1. LiLaMg2Ge2 [P-3m1, #164]: r²SCAN volume-normalised absorption cross-section of a small spherical particle in water over 400–700 nm 11 μm²/μm³, volume-normalised absorption cross-section of a small spherical particle in water over 700–1350 nm 3.5 μm²/μm³
2. Zn5Al4 [I4/mmm, #139]: r²SCAN volume-normalised absorption cross-section of a small spherical particle in water over 400–700 nm 5.4 μm²/μm³, volume-normalised absorption cross-section of a small spherical particle in water over 700–1350 nm 0.74 μm²/μm³
3. TiMoB2 [Pmc21, #26]: r²SCAN volume-normalised absorption cross-section of a small spherical particle in water over 400–700 nm 12 μm²/μm³, volume-normalised absorption cross-section of a small spherical particle in water over 700–1350 nm 4.0 μm²/μm³
4. Ca2Zn2Ge [C2/m, #12]: r²SCAN volume-normalised absorption cross-section of a small spherical particle in water over 400–700 nm 17 μm²/μm³, volume-normalised absorption cross-section of a small spherical particle in water over 700–1350 nm 5.8 μm²/μm³